Calculated properties

zirconium palladium silicide ZrPd2Si2 (space group No. 36)
functional: r2SCAN
remark: metallic, and in good metals electrons carry most of the heat
bulk/shear modulus ratio: 2.50
compressional wave velocity: 5.89 km s⁻¹
transverse speed of sound: 3.01 km s⁻¹
average sound velocity: 3.37 km s⁻¹
T_Debye: 400 K
minimum lattice thermal conductivity: 1.1 W/(m·K)

intermetallic Ba6Rh2Pt (space group No. 162)
functional: r2SCAN
total DOS at the Fermi energy calculated with SOC: 0.53 per eV per atom

C11H18N2O2 (space group No. 2)
functional: r2SCAN+rVV10 shifted to the HSE06 gap
refractive index extrapolated to infinite wavelength: 1.62
clamped-ion dielectric permittivity ε(∞): 2.62
real refractive index (589 nm): 1.63
long-wavelength birefringence: 0.082
birefringence (λ = 589 nm): 0.089
constringence: 58

SrCu2Zn10 (space group Fmmm)
functional: r2SCAN
ε′(633 nm): -17
dielectric loss factor ε″ at 633 nm wavelength: 25

potassium magnesium aluminum chloride KMgAlCl6 (space group No. 163)
functional: r2SCAN+rVV10
distance between the nearest aluminum and chlorine atoms: 2.33 angstrom
distance between the nearest magnesium and chlorine atoms: 2.49 angstrom
distance between the nearest potassium and chlorine atoms: 3.08 angstrom

C7H5ClN2O (space group No. 14)
functional: HSE06
calculated band-gap energy: 4.17 eV

intermetallic BaMg3Ag (space group No. 194)
functional: r2SCAN
partial DOS of Ba 5d states at EF per eV and Ba atom: 2.04
partial DOS of Ag 4d states at EF per eV and Ag atom: 0.032

francium sodium molybdenum fluoride Fr2NaMo3F12 (space group No. 166)
functional: r2SCAN+U
site-projected magnetic moment of Mo: 1.70 μ_B

silver tin telluride AgSn5Te6 (space group No. 12)
functional: r2SCAN+rVV10
centroid of the occupied Te 5s PDOS (EF = 0): -11.36 eV
Te 5p orbital occupancy per atom: 4.3
centroid of the occupied Te 5p PDOS (EF = 0): -2.89 eV

LaBi2O4Cl (space group P4/mmm)
functional: r2SCAN
Vzz at the Cl nucleus: -0.79 ×10²¹ V/m²
EFG asymmetry parameter η at the Cl site: 0.00
unsigned quadrupole coupling constant (QCC) of Cl: 1.56 MHz
maximum chlorine nuclear quadrupole resonance (NQR) frequency: 0.778 MHz

BaGaAlTe4 (space group P4/nbm)
functional: r2SCAN+rVV10 shifted to the HSE06 gap
calculated onset energy in excess of the band gap Eg: 0.77 eV
absorption threshold for vertical transitions at α = 10 μm⁻¹: 2.83 eV
direct absorption coefficient at 589 nm: 0.42 per μm
maximum theoretical PV efficiency for a 0.5-micrometer-thick absorber (direct absorption only): 14.1 %

intermetallic Mg2Ir2Ga (space group No. 127)
functional: r2SCAN
Vzz at the Mg nucleus: 2.60 ×10²¹ V/m²
EFG asymmetry parameter η at the Mg site: 0.56
unsigned quadrupole coupling constant (QCC) of Mg: 12.5 MHz
maximum magnesium nuclear quadrupole resonance (NQR) frequency: 3.56 MHz
Vzz at the Ga nucleus: 18.7 ×10²¹ V/m²
EFG asymmetry parameter η at the Ga site: 0.00